First-principles data

Calculations on the (021) surface plane of Y2Rh2Si (No. 15) with r2SCAN yield a WF of 3.5 eV.
Calculations on the (011) surface plane of Fe3Al2Si4 (No. 63) (non-spin-polarized) with r2SCAN yield a WF of 4.5 eV.